Computed values

Compound	Symmetry	System	Theory	Result
cadmium(II) chloride	-	free-standing 2D crystal	DFT (LDA)	lowest ω_opt(Γ) (< 0 if imaginary) 130.7 cm⁻¹
HfTi3NbN5	R3m	+1% biaxial strain in the (0001) plane	DFT-r2SCAN	N(E) within ~0.2 eV of EF 0.415 states/eV per atom
GaTe	-	sheet, +6% uniaxial strain in its plane, at right angles to a shortest lattice vector	PW91	conduction band minimum below the vacuum level 4.3 eV
InGa₅N₆ (indium gallium nitride)	Cm, #8	-	HSE06@PBE	theoretical minimum vertical band gap 2.436 eV